wurtzite GaN, fluorine interstitial next to iron at the gallium position, net spin 3 μB at charge +1 and 4 μB at charge 0, in a metastable form at charge 0 by HSE06 (remark: the same atoms are lower as another defect; may be a broken-symmetry spin state; the pair isn't bound at some charges) → mass-weighted displacement ΔQ between the charge states (+1/0) 2.34 amu^½ Å, largest displacement of an atom between the charge states (+1/0) 0.32 Å
4H-SiC (P6$_{3}$mc), oxygen at the carbon position next to nitrogen at the carbon position, on the hexagonal site of C and the quasi-cubic site of C, net spin 1 μB at charge 0 and 0 μB at charge -1, in a metastable form at charge -1 by DD-r2SCAN (remark: one charge is never the lowest (negative U)) → mass-weighted displacement ΔQ between the charge states (0/-1) 2.66 amu^½ Å, largest displacement of an atom between the charge states (0/-1) 0.29 Å